crystal  space group  theory  result
Li7Fe6O12F  R-3  r²SCAN+U  largest atomic moment 3.94 μB; magnetisation 0.00 T; lead of parallel spins over the best other order -84.7 meV per magnetic atom
B1 Fe2 Mn2 Pt4  #123  r2SCAN meta-GGA  largest atomic moment 3.92 μB; magnetisation 0.00 T; size of the spin polarisation at Fermi level 0.0 %; lead of parallel spins over the best other order -61 meV per magnetic atom